Q: What does PBEsol give for Si: silicon with 2 P added and 3 Si removed, in charge state +1, structure fa2a34?
A: The ΔE vs. initial structure is -0.81 eV.